DFT results

Task: estimate the GGA-PBEsol result for Fe4B3 (space group C2/c, monoclinic) (+1.5% shear strain between [001] and [010]).
Answer: theoretical band gap 0.00 eV

Task: estimate the GGA-PBEsol result for RuIrNi3Al5 (space group P1, triclinic).
Answer: theoretical band gap 0.00 eV

Q: What does evGW0@r2SCAN give for Na4CdAs2 (space group R-3m, rhombohedral) (+2.4% biaxial strain in the (0001) plane, other dimensions held)?
A: The theoretical band gap is 1.32 eV.

Task: estimate the r2SCAN+rVV10 result for CuNi2Se4 (space group C2/m, monoclinic).
Answer: theoretical band gap 0.00 eV

Task: estimate the SCAN result for Sc2MnIr3 (space group P-3m1, trigonal).
Answer: theoretical band gap 0.00 eV

Q: What does AM05+U give for Na3PuO4 (space group Fmmm, orthorhombic) (+3.6% biaxial strain in the (001) plane) (remark: doubtful)?
A: The theoretical band gap is 0.00 eV.

Task: estimate the HISS result for Fe7SnAl4 (space group P-3m1, trigonal).
Answer: theoretical band gap 0.00 eV

Q: What does HSE06 hybrid DFT give for V2Ga (space group Cmcm, orthorhombic)?
A: The theoretical band gap is 0.00 eV.

Q: What does HSE12 give for ScPdSb2 (space group P4/nmm, tetragonal)?
A: The theoretical band gap is 0.00 eV.

Task: estimate the optB88-vdW result for ZrSn2S3Se3 (space group R3, rhombohedral).
Answer: theoretical band gap 0.37 eV

Task: estimate the DFT-LDA result for C5H13Cl3N2Zn (space group P21, monoclinic).
Answer: theoretical band gap 4.81 eV

Q: What does optB88-vdW give for NaBaLaBr6 (space group P3, trigonal)?
A: The theoretical band gap is 2.96 eV.

Task: estimate the HISS result for MnPt2Co3 (space group C2/m, monoclinic) (+1.5% uniaxial strain along [010], other dimensions held).
Answer: theoretical band gap 0.00 eV

Q: What does HSE06 hybrid DFT give for V2Cu3Pd3 (space group Fmmm, orthorhombic)?
A: The theoretical band gap is 0.00 eV.

Q: What does GGA-PBEsol give for Y2FeAu (space group P4/mmm, tetragonal) (+0.75% biaxial strain in the (001) plane)?
A: The theoretical band gap is 0.00 eV.

Task: estimate the GGA-PBEsol result for Ba2IrZnSe6 (space group Fm-3m, cubic).
Answer: theoretical band gap 0.00 eV